r2SCAN+rVV10//rev-vdW-DF2 run on cyclo[CH₂CH₂CHCHCH₂CHCHCH]_ad + O_ad → cyclo[CCHCH₂CH₂CHCHCH₂CH]_ad + OH_ad on the (111) surface of Pt (remark: not checked against measurements) finished: ΔEr (each adsorbed species calculated separately) = 0.09 eV
rev-vdW-DF2 run on reaction Mo(CH3C(CH2)(CH3)N)((CH3)3CN)(N(CH3)2)2* → Mo((CH3)3CN)(N(CH3)2)2* + CH3C(CH2)(CH3)N* on Mo/N-terminated β-Mo2N(001) (remark: this method puts whole depositions too far uphill) finished: ΔEr (each adsorbed species calculated separately) = 0.00 eV
RPBE//r2SCAN+rVV10 run on clean GaN(101̄0), etch step (*N)2(*NH)GaBr → the surface without it + GaBr(g) (GaBr leaving; once the site has reacted with 1 HBr), cell area 0.99 nm² (remark: not checked against measurements; it's only for a move to another site) finished: ΔE to the adsorbed products, before desorption = 2.67 eV
optB88-vdW//rev-vdW-DF2 run on reaction cyclo[CH2CH2CH2CHCHCH]* → chd* + H* on Si/Ti-terminated C54-TiSi2(131) (axes a < b < c), chd: 1,3-cyclohexadiene (remark: not checked against measurements) finished: ΔEr (each adsorbed species calculated separately) = 0.15 eV
r2SCAN+rVV10//rev-vdW-DF2 run on Si₃H₈* ⟶ SiH₃SiH₂* + SiH₃* on Co/Si-terminated CoSi(100) with an iPr-amd areal density of 1.3 per nm², 1.56 nm² cell, iPr-amd: N,N'-diisopropylacetamidinate (remark: not checked against measurements; an adsorbate has partly split; an adsorbed state may be short-lived; it may split as it lands; the slab's lower magnetic state isn't used) finished: ΔEr (each adsorbed species calculated separately) = -0.95 eV
rev-vdW-DF2 run on the reaction Al(CH3)3* + RhCl(CO)2* → Al(CH3)3Cl* + Rh(CO)2* on Rh(100) (remark: this method puts whole depositions too far uphill) finished: ΔEr (each adsorbed species calculated separately) = 0.95 eV
r2SCAN+rVV10 run on amorphous Zr2Al2O7, reaction Zr-O + H2 → Zr-H + H-O of one molecule with one Zr-O bond, at one 2.17 Å bond picked as typical, with the attacked Zr bonded to 7 O, and the leaving O to 1 Al and 2 Zr at angles of 97° and 107° to the bond (remark: this method missed its lab check on reaction energies; a learned potential made the glass; other bonds change too; the search is unsure in glasses with a metal; the attacked bond doesn't fully break) finished: ΔE_rxn (vs. free molecule + empty glass, negative = favourable) = 1.79 eV
r2SCAN+rVV10//rev-vdW-DF2 run on CH₃C(CH)NH₂(a) → CH₃C(C)NH₂(a) + H(a) on CoSi₂(110)-Co/Si (remark: not checked against measurements) finished: ΔEr (each adsorbed species calculated separately) = 0.67 eV
RPBE//rev-vdW-DF2 run on reaction Cu(hfac)(vtms)* → Cu(CF3C(O)CC(CF3)O)(vtms)* + H* on Cu(111), hfac: hexafluoroacetylacetonate, vtms: vinyltrimethylsilane, SiC5H12 (remark: this method puts whole depositions too far uphill) finished: ΔEr (each adsorbed species calculated separately) = 0.82 eV
RPBE//r2SCAN+rVV10 run on H-terminated Si(110) (one H per surface Si atom), etch step (*Si)(*SiH)SiI2 → the surface without it + SiI2(g) (SiI2 leaving; once the site has reacted with 1 HI), cell area 1.25 nm² (remark: r2SCAN+rVV10 missed its lab check on desorption) finished: energy of reaction to form the isolated products = -0.49 eV, desorption energy E_des of the volatile product = -0.20 eV
r2SCAN+rVV10 run on Si0.5Ge0.5(100)-(2×1), with one H on each dimer atom, etch step (*Ge)GeH3 + *Ge-H → *Ge + *Ge + GeH4(g) (GeH4 leaving, with a neighbour's H; once the site has reacted with 2 H2), 1.22 nm² cell (remark: this method missed its lab check on desorption; may include the relief of strain in an etched pit; one random arrangement of the alloy) finished: energy of reaction to form the isolated products = 1.41 eV, desorption energy E_des of the volatile product = 0.26 eV
rev-vdW-DF2 run on reaction CpH* → (Cp)* + H* on Si-terminated HfSi(210) (axes b < c < a) (remark: not checked against measurements) finished: ΔEr (each adsorbed species calculated separately) = -0.66 eV
RPBE//rev-vdW-DF2 run on CNH* dissociation into NH* and C* on the Si/Ti-terminated Ti₅Si₃(0001) surface (remark: not checked against measurements; the program warned about an electronic state; an adsorbed atom has sunk below the surface) finished: ΔEr (each adsorbed species calculated separately) = -3.38 eV
r2SCAN+rVV10 run on GaAs (110) surface, otherwise clean, reaction H* + H* → H2(g) (recombinative desorption) at two bonded surface atoms (Al-H and As-H), 1.35 nm² supercell (remark: not checked against measurements) finished: reaction energy ΔEr to the isolated products = 0.30 eV, ΔE_rxn (adsorbed products, before desorption) = 0.19 eV, energy of desorption of the gaseous product = 0.10 eV
RPBE//rev-vdW-DF2 run on reaction AlH(Me-amd)* → AlH* + Me-amd* on Al/Cu-terminated θ-CuAl2(101), Me-amd: N,N'-dimethylacetamidinate (remark: this method puts whole depositions too far uphill) finished: ΔEr (each adsorbed species calculated separately) = 0.18 eV
rev-vdW-DF2//r2SCAN+rVV10 run on clean wurtzite ZnO(101̄0) surface, etch step *OH + *OH → *O + H2O(g) (H2O forming from OH and a neighbouring OH; once the site has reacted with 2 HBr), cell area 1.34 nm² (remark: not checked against measurements; the initial surface may have a lower form) finished: energy of reaction to form the isolated products = 2.02 eV, ΔE to the adsorbed products, before desorption = 1.13 eV
RPBE//rev-vdW-DF2 run on the reaction Ni(tmeda)Cl* + AlH(CH3)2Cl* → NiH(tmeda)Cl* + Al(CH3)2Cl* on Al-terminated Ni2Al3(10-11), tmeda: tetramethylethylenediamine (remark: this method puts whole depositions too far uphill) finished: ΔEr (each adsorbed species calculated separately) = 0.14 eV
rev-vdW-DF2//r2SCAN+rVV10 run on bare GaP(110), etch step CF4(g) → CF3 (near the surface, with no covalent bond to it) + F (on 1 Ga) (CF4 breaking its C-F bond), 1.25 nm² cell (remark: not checked against measurements; its electronic state is in doubt) finished: energy change from the separated reactants to the product = 1.75 eV
r2SCAN+rVV10 run on amorphous H₁₂Si₁₀₈ (a-Si:H, 10 at.% H), reaction Si-Si + HCl → Si-Cl + H-Si of one molecule with one Si-Si bond, at one 2.43 Å bond picked for a low product, with the attacked Si bonded to 4 Si, and the leaving Si to 4 Si at angles of 62°, 91° and 119° to the bond (remark: this method missed its lab check on reaction energies; a learned potential made the glass; some cells of the glass have a lower form; the molecule falls apart with no barrier) finished: ΔE_rxn (vs. free molecule + empty glass, negative = favourable) = -1.74 eV
rev-vdW-DF2//r2SCAN+rVV10 run on (101̄4) surface of MgCl₂, ligand transfer Cl* + Hacnac → acnac* + HCl (acnac = 4-iminopent-2-en-2-olate), which hands acnac to a top Mg atom (originally bonded to 5 Cl), 1.56 nm² supercell (remark: not checked against measurements; the product has a lower form) finished: ΔE (separated reactants → separated products) = 0.58 eV, ΔE_des of the gaseous product = 0.40 eV
RPBE//rev-vdW-DF2 run on Al(C₂H₅)(CH₃O)* → Al(CH₃O)* + C₂H₅* step on Al-terminated D0₂₃ ZrAl₃(110) (remark: this method puts whole depositions too far uphill) finished: ΔEr (each adsorbed species calculated separately) = 0.74 eV
rev-vdW-DF2//r2SCAN+rVV10 run on otherwise clean Ge(001)-2×1, reaction SiH3* → SiH2* + H* (decomposition of an adsorbed fragment; the group's H moves to a surface Ge atom that is three or more bonds from its site, and its Si atom bonds to a surface Ge atom that is two bonds from its site) at the two atoms of one dimer (Ge-SiH3 and Sn-H), 2.56 nm² cell (remark: not checked against measurements; a bare dimer is flat rather than buckled in some state) finished: reaction energy = 0.59 eV, best-site reaction energy to the product, among the sites sampled = -0.02 eV
RPBE//r2SCAN+rVV10 run on clean rutile GeO₂(110) surface, etch step *GeF + HF(g) → *GeF-F + H (on 1 O) (HF splitting its H-F bond; once the site has reacted with 1 HF), cell area 1.07 nm² (remark: not checked against measurements; other bonds change too; sensitive to the slab's thickness) finished: E_rxn (product minus isolated reactants) = 0.23 eV
r2SCAN+rVV10//rev-vdW-DF2 run on reaction Sc(Me-amd)(Cp)* → Sc(Cp)* + Me-amd* on Sc/Si-terminated ScSi(010) (axes c < a < b), Me-amd: N,N'-dimethylacetamidinate (remark: this method puts whole depositions too far uphill) finished: ΔEr (each adsorbed species calculated separately) = 1.28 eV